W(110) + 1.2 H/nm² (adsorbed on the bare surface), cell area 0.85 nm² / r2SCAN+rVV10 / n$_{bb}$,broken per simulation cell 0.0
hydroxyl-covered MgO(111) with a starting bridging OH coverage of 13.1 nm⁻², after ligand exchange of 3.3 OH per nm² for Cl, cell area 0.92 nm² / r2SCAN+rVV10 / n$_{bb}$,broken per simulation cell 0.0
rearranged F-containing amorphous Al$_{2}$O$_{3}$ after adsorption of 0.9 HF/nm², cell area 1.11 nm² / r2SCAN+rVV10 (remark: a rebuilt layer, which a real surface needn't reach; one patch of a glass that a learned potential made) / n$_{bb}$,broken per simulation cell 1
rearranged amorphous SiO$_{2}$ with free OH groups after adsorption of 4.1 HF/nm², cell area 1.45 nm² / r2SCAN+rVV10 (remark: a rebuilt layer, which a real surface needn't reach; one patch of a glass that a learned potential made) / n$_{bb}$,broken per simulation cell 13
pristine monoclinic HfO$_{2}$($\bar{1}$11) slab after swapping 5.3 O atoms per nm² for 2 Br atoms each, cell area 1.31 nm² / r2SCAN+rVV10 (remark: a rebuilt layer, which a real surface needn't reach) / n$_{bb}$,broken per simulation cell 4
Si0.5Ge0.5(100), with OH on each dimer's Si and H on its Ge, on alternate sides of the row, after replacing 1.6 OH per nm² by F, cell area 1.23 nm² / r2SCAN+rVV10 (remark: one random arrangement of the alloy) / n$_{bb}$,broken per simulation cell 0.0
initially bare rutile SnO2(110), after replacing 0.8 O per nm² by 2 Cl each, 1.29 nm² cell / r2SCAN+rVV10 (remark: sensitive to the slab's thickness) / n$_{bb}$,broken per simulation cell 0.0
Cu(100) + 7.9 I/nm² (adsorbed on the bare surface), cell area 1.01 nm² / r2SCAN+rVV10 (remark: a rebuilt layer, which a real surface needn't reach) / n$_{bb}$,broken per simulation cell 14
rutile-type TiO$_{2}$(110) slab with 2.6 HF per nm² adsorbed on its originally bare surface, cell area 1.15 nm² / r2SCAN+rVV10 (remark: a rebuilt layer, which a real surface needn't reach; sensitive to the slab's thickness) / n$_{bb}$,broken per simulation cell 2
OH/4H-SiC(0001) (one adsorbate on each top Si) after OH → Cl substitution at 1.0 nm⁻², cell area 0.98 nm² / r2SCAN+rVV10 (remark: on the hexagonally stacked one of this polytype's two terraces; the starting surface has a lower form) / n$_{bb}$,broken per simulation cell 0.0
bare NiAl(110) following oxygen adsorption, 26.0 × 10¹⁴ cm⁻² O added, cell area 0.92 nm² / r2SCAN+rVV10 (remark: a rebuilt layer, which a real surface needn't reach) / n$_{bb}$,broken per simulation cell 100
surface obtained from bare a-InGaZnO$_{4}$ by exchanging 7.7 O per nm² for 2 Cl apiece, cell area 1.16 nm² / r2SCAN+rVV10 (remark: a rebuilt layer, which a real surface needn't reach; one patch of a glass that a learned potential made) / n$_{bb}$,broken per simulation cell 3
initially bare β-Si3N4(10-10), after adsorbing 2.3 HCl per nm², 1.32 nm² cell / r2SCAN+rVV10 (remark: a rebuilt layer, which a real surface needn't reach) / n$_{bb}$,broken per simulation cell 3
(111)-oriented bixbyite In$_{2}$O$_{3}$ hydroxylated to 3.4 bridging OH per nm² and then covered with 3.4 adsorbed HF per nm², cell area 1.78 nm² / r2SCAN+rVV10 (remark: a rebuilt layer, which a real surface needn't reach) / n$_{bb}$,broken per simulation cell 3
initially bare Si(100), with buckled dimers (p(2×2)), after adsorbing 3.4 F per nm², 1.18 nm² cell / r2SCAN+rVV10 / n$_{bb}$,broken per simulation cell 0.0
Mo(110), with half a layer of O in threefold hollows (2×1), after adsorbing 7.2 Cl per nm², 1.12 nm² cell / r2SCAN+rVV10 (remark: a rebuilt layer, which a real surface needn't reach) / n$_{bb}$,broken per simulation cell 6
wurtzite ZnO(0001) surface, pre-fluorinated with 5.6 bridging F per nm², onto which 7.4 HF per nm² have been adsorbed, cell area 1.08 nm² / r2SCAN+rVV10 (remark: a rebuilt layer, which a real surface needn't reach; the polar slab has an unscreened field) / n$_{bb}$,broken per simulation cell 14
Al(100) + 18.9 O/nm² (adsorbed on the bare surface), cell area 1.27 nm² / r2SCAN+rVV10 (remark: a rebuilt layer, which a real surface needn't reach) / n$_{bb}$,broken per simulation cell 65
initially bare ($\bar{1}$11)-oriented monoclinic ZrO$_{2}$ with 10.5 × 10¹⁴ S atoms/cm² incorporated in place of O, cell area 1.33 nm² / r2SCAN+rVV10 (remark: a rebuilt layer, which a real surface needn't reach) / n$_{bb}$,broken per simulation cell 4
monolayer MoS$_{2}$ + 8.6 O/nm² adsorbed, cell area 1.40 nm² / r2SCAN+rVV10 (remark: a rebuilt layer, which a real surface needn't reach) / n$_{bb}$,broken per simulation cell 12
surface formed by adsorbing 0.9 Br per nm² on clean NiSi(010) (Miller indices in the Pnma cell whose shortest axis is b), cell area 1.13 nm² / r2SCAN+rVV10 (remark: the starting surface has a lower form) / n$_{bb}$,broken per simulation cell 0.0
bare RuAl(110) following chlorine adsorption, 8.0 × 10¹⁴ cm⁻² Cl added, cell area 1.00 nm² / r2SCAN+rVV10 (remark: r2SCAN+rVV10's magnetism here may be an artefact) / n$_{bb}$,broken per simulation cell 0.0
bare TiN(100) following hydrogen adsorption, 5.6 × 10¹⁴ cm⁻² H added, cell area 0.71 nm² / r2SCAN+rVV10 (remark: a rebuilt layer, which a real surface needn't reach) / n$_{bb}$,broken per simulation cell 3
Ru(0001) + 1.3 O/nm² (adsorbed on the bare surface), cell area 0.76 nm² / r2SCAN+rVV10 / n$_{bb}$,broken per simulation cell 0.0